Calculated properties

HSE06 hybrid DFT predicts that a silicon–carbon divacancy (VSi–VC) in 4H-silicon carbide (on the hexagonal site of Si and the quasi-cubic site of C, net spin 2 μB at charge 0 and 1 μB at charge -1, in a metastable form at charge -1) (remark: the spin is unsure) has a mass-weighted lattice relaxation ΔQ between the 0 and -1 charge states of 0.87 amu^½ Å and a maximum atomic displacement between charge states 0 and -1 of 0.06 angstrom.

DD-r2SCAN predicts that an oxygen–gallium divacancy (VO–VGa) in IGZO (InGaZnO<sub>4</sub>) in P2/m, No. 10 (with its cations ordered, on the O site with 2 Ga + 2 Zn neighbours at a mean 1.99 Å, net spin 1 μB at charge 0 and 0 μB at charge -1) has a mass-weighted lattice relaxation ΔQ between the 0 and -1 charge states of 3.53 amu^½ Å and a maximum atomic displacement between charge states 0 and -1 of 0.25 angstrom.

DD-r2SCAN predicts that an Ir atom occupying a Hf lattice site (IrHf) in monoclinic hafnia in P2<sub>1</sub>/c, No. 14 (net spin 3 μB at charge +2 and 2 μB at charge +1, in a metastable form at charge +1) (remark: the spin is unsure) has a mass-weighted lattice relaxation ΔQ between the +2 and +1 charge states of 2.00 amu^½ Å and a maximum atomic displacement between charge states +2 and +1 of 0.16 angstrom.

HSE06 hybrid DFT predicts that interstitial C in wurtzite AlN in P63mc (net spin 1 μB at charge +1 and 2 μB at charge 0) (remark: the spin is unsure) has a mass-weighted lattice relaxation ΔQ between the +1 and 0 charge states of 1.53 amu^½ Å and a maximum atomic displacement between charge states +1 and 0 of 0.26 angstrom.

HISS gives a substitutional O dopant (OGe) in diamond-cubic germanium in Fd-3m, No. 227 (net spin 0 μB at charge 0 and 1 μB at charge -1) (remark: it has rearranged away from the named sites) a mass-weighted lattice relaxation ΔQ between the 0 and -1 charge states of 2.74 amu^½ Å and a maximum atomic displacement between charge states 0 and -1 of 0.13 angstrom.

HSE06+D3(BJ) predicts that an Hf3≡O• dangling bond near the a-HfO<sub>2</sub>/1L WS<sub>2</sub> interface (1.5 Å into the amorphous HfO2 from interface 2) (remark: one site in one model; a metastable level; the defect moves or rebonds away from this site; this method missed its lab check; includes rebonding) has a 1D configuration coordinate offset ΔQ, charge states +1/0 of 5.1 amu^½ Å.

DD-r2SCAN gives a N-site vacancy paired with an In atom occupying a Ga lattice site (VN–InGa) in wurtzite gallium(III) nitride (net spin 1 μB at charge +2 and 0 μB at charge +1) a mass-weighted lattice relaxation ΔQ between the +2 and +1 charge states of 3.39 amu^½ Å and a maximum atomic displacement between charge states +2 and +1 of 0.19 angstrom.

DD-r2SCAN predicts that a Hf atom occupying a Si lattice site (HfSi) in β-silicon nitride in P6<sub>3</sub>/m, No. 176 (net spin 0 μB at charge 0 and 1 μB at charge -1) has a mass-weighted lattice relaxation ΔQ between the 0 and -1 charge states of 2.46 amu^½ Å and a maximum atomic displacement between charge states 0 and -1 of 0.15 angstrom.

r2SCAN meta-GGA predicts that a substitutional Mg dopant (MgSi) in silicon-I (net spin 3 μB at charge +1 and 2 μB at charge 0) (remark: the spin is unsure; one charge would lose its carrier to a band) has a mass-weighted lattice relaxation ΔQ between the +1 and 0 charge states of 0.59 amu^½ Å and a maximum atomic displacement between charge states +1 and 0 of 0.04 angstrom.

HISS predicts that Hg on Si's site in zinc-blende SiGe in F-43m (an ordered alloy, net spin 1 μB at charge -1 and 0 μB at charge -2) has a mass-weighted lattice relaxation ΔQ between the -1 and -2 charge states of 2.14 amu^½ Å and a maximum atomic displacement between charge states -1 and -2 of 0.10 angstrom.

DD-r2SCAN gives Au at an interstitial site (Au<sub>i</sub>) in corundum (aluminum oxide) (net spin 0 μB at charge +3 and 1 μB at charge +2, in a metastable form at charge +2) (remark: the same atoms are lower as another defect) a mass-weighted lattice relaxation ΔQ between the +3 and +2 charge states of 4.43 amu^½ Å and a maximum atomic displacement between charge states +3 and +2 of 0.63 angstrom.

DD-r2SCAN gives a Ga-site vacancy (VGa) in monoclinic gallium(III) oxide (on the Ga site with 4 O neighbours at a mean 1.84 Å, net spin 1 μB at charge -2 and 0 μB at charge -3, in a metastable form at charge -2) (remark: one charge is never the lowest (negative U)) a mass-weighted lattice relaxation ΔQ between the -2 and -3 charge states of 3.04 amu^½ Å and a maximum atomic displacement between charge states -2 and -3 of 0.20 angstrom.